| crystal | case | theory | remark | initial-state In 1s binding-energy shift (relative to its element's mean in the defect-free film) [eV] | initial-state In 1s binding-energy shift (relative to the same atom without the defect) [eV] |
|---|---|---|---|---|---|
| a-InGaZnO<sub>4</sub> (cooling rate 270 K/ps) | In atom (bonded to 5 O; 2.84 Å from the defect) at interstitial H (charge -1; as a hydroxyl; nearest metals Zn at 2.4 Å, Zn at 2.5 Å, In at 2.7 Å, In at 2.8 Å and Ga at 3.2 Å) | r2SCAN | not checked against measurements; a learned potential made the glass; metals trap two of the electrons, and in HSE06 such forms are almost never as stable as charge +1; without the cell's charged background, about 0.2 eV higher per unit of positive charge; with the core hole its sign may differ | 0.39 | 0.34 |